compound & theory & remark & result \\
\hline
a single Ti adatom on bare anatase TiO2(101) & r2SCAN+rVV10 & the program warned about an electronic state & distance to the nearest O atom (at the easiest hop's saddle) 1.84 Å; height above the clean surface's outermost atom (at the easiest hop's saddle) 0.48 Å; Bader charge (at the easiest hop's saddle) 1.69 e; magnitude of its Hirshfeld spin moment (at the easiest hop's saddle) 0.01 μB \\
Zr₁ on bare wurtzite ZnO(10$\bar{1}$0) & r2SCAN+rVV10 & a lower site may have been missed; the adatom is metastable, as it's lower once it enters or rearranges the surface; may depend on the cell and k-mesh & distance to the nearest O atom (at its lowest site) 1.87 Å; height above the clean surface's outermost atom (at its lowest site) 1.34 Å; Bader charge (at its lowest site) 1.54 e; magnitude of its Hirshfeld spin moment (at its lowest site) 0.85 μB \\